Calculated properties

Within r2SCAN, a Ga atom (neighbours O at 1.81, 1.83, 1.86 and 1.97 Å; nearest metal Zn at 2.87 Å) in a-InGaZnO₄ (cooling rate 3 K/ps) (sample 2, generated by quenching, no defect introduced) (remark: not checked against measurements; a learned potential made the glass) is found to have an initial-state Ga 1s binding-energy shift (relative to its element's mean in the defect-free film) of -0.15 eV.